Calculated properties

Formula, Symmetry, Case, Method, Remark, Result
GaF3(01-12) + 1 GaF3 unit, -, "ligand transfer F* + Hhfac → hfac* + HF, which hands hfac to the added Ga atom (originally bonded to 6 F), periodic surface cell, 2.01 nm² in area", ωB97M-V//r2SCAN+rVV10, "r2SCAN+rVV10 missed its lab check on barriers; a bond has opened before the start, over an unknown barrier; a lower path may exist; a more strongly bound state lies off this path; a surface atom is also pulled from its site; the barrier may be largely the molecule's release from another site", "Ea,overall (largest rise from any state to a later one, incl. desorption) 0.80 eV"
wurtzite AlN, No. 186, "Zn(Al)–V(Al) center, spin state with total moment 3 μB for defect charge +1 and 2 μB for defect charge 0", HSE, the same atoms are lower as another defect; the spin is unsure; may be a broken-symmetry spin state, mass-weighted atomic displacement between the relaxed +1 and 0 charge states 1.71 amu^½ Å; maximum atomic displacement between charge states +1 and 0 0.18 Å